Simulation summary

Compound, Symmetry, System, Theory, Remark, Defect formation enthalpy ΔHf [eV]
GeSi11, P3m1, "neutral Si vacancy (site 1 of 11), 48-atom cell, Si-rich", SevenNet-0 (machine-learned potential), -, 2.40
ordered Si0.5Ge2.5N4, "Pm, no. 6", "neutral V_N (site 4 of 8), 28-atom simulation cell, with respect to the elemental phases", DFT (PBEsol), -, 2.72
SnSi4C2Ge3, Cm, "neutral Si vacancy (site 3 of 4), 30-atom cell, from the pure elements", PET-MAD-S 1.6 (machine-learned potential), -, 2.75
AlB5N6, "R3, no. 146", "neutral V_B (site 1 of 3), 48-atom simulation cell, with respect to the elemental phases", PW91, doubtful: it includes the strain energy of another functional's geometry, 7.64